We ran DFT (r2SCAN) on Zr₆CO (space group R32) and found that its density of states within about 0.4 eV of the Fermi energy is 0.714 states/eV per atom. When the (112̄0) MgSc₄AgZn₂ surface (space group R3̄m) (4.8 Å slab) is calculated with DFT (LDA), the work function φ is 3.21 eV. When Ag-site Au in PtAg (space group Pmmn) (on 1 of 16 sublattice sites) is calculated with DFT (PBEsol), the lattice constant a is 2.778 Å, the lattice constant b is 4.708 Å, the lattice parameter c is 4.831 Å, the average of the 14 shortest interatomic distances from the doping site is 2.946 Å and the volume change per atom is 0.136 %. When a neutral Rh antisite on the Au site (next to 5 Au and 5 Hf) in Hf₂RhAu₃ (space group P4mm) (vs. pure elements, 24 atoms/cell) is calculated with DFT (r2SCAN) (remark: doubtful), the E_f is -0.69 eV. When the (1 0 0) Pt₂PdNi₆ surface (space group P4₂/mnm) (3.8 Å slab) is calculated with PET-OMat-S (machine-learned potential), the surface energy is 2.20 J/m2. When Be-site Bi in zinc-blende beryllium sulphide (space group F4̄3m) (on 1 of 16 sublattice sites) is calculated with DFT (r2SCAN) (remark: doubtful: the moment doesn't fit the electron count, so bands are partly filled on this k-mesh), the net spin magnetisation per cell is 0.774 μ_B and the maximum site-projected spin moment is 0.191 μ_B. When TaIr₂Ga (space group I4/mmm) is calculated with r²SCAN-L, the mean atomic volume is 15.2 A^3/atom. When Zn-site Ir in monoclinic zinc tungstate (on 1 of 4 sublattice sites) is calculated with DFT (r2SCAN), the lattice constant a is 4.652 Å, the lattice constant b is 5.710 Å, the lattice parameter c is 4.986 Å, the average of the 6 shortest interatomic distances from the doping site is 2.066 Å and the volume change per atom is 0.021 %. We ran DFT (PBEsol) on a (001) surface slab of MgAs₂ (roughly 8 angstroms thick) and found that its EA is 3.63 eV. When Mg6InAl (space group P4/mmm) is calculated with DFT (PBEsol), the density of states within about 0.4 eV of the Fermi energy is 0.416 states/eV per atom. We ran hybrid DFT (HSE06) on the (1 0 0) IrPdGe₂ surface (space group Pmn2₁) (3.6 Å slab) and found that its work function φ is 4.75 eV. When AgCu₅ (space group Amm2) is calculated with MACE-MPA-0 (machine-learned potential) (remark: without LO-TO splitting), the maximum zone-center phonon frequency (no LO-TO splitting) is 218 cm^-1. We ran AM05 on Ti₃VIn₂ (space group Amm2) and found that its magnetic moment per atom is 0.05 μB per atom. We ran MEAM (force field) on the (0 1 0) Ti₂Pd₃ surface (space group Cmcm) (9.4 Å slab) (remark: doubtful) and found that its surface energy is 2.01 J/m2. We ran DFT (LDA) on Nb₂Mn₃Ge (space group P6₃/mmc) and found that its density of states within about 0.4 eV of the Fermi energy is 1.176 states/eV per atom, its spin polarization around the Fermi energy is 41.59 % and its maximum site-projected spin moment is 1.014 μ_B. When I-site Cl (next to 1 Ge) in K₂HgGeI₆ (space group R3) (on 1 of 24 sublattice sites) is calculated with PBEsol+D3(BJ) (remark: doubtful: it includes the strain energy of another functional's geometry), the energy of substitution is -0.53 eV.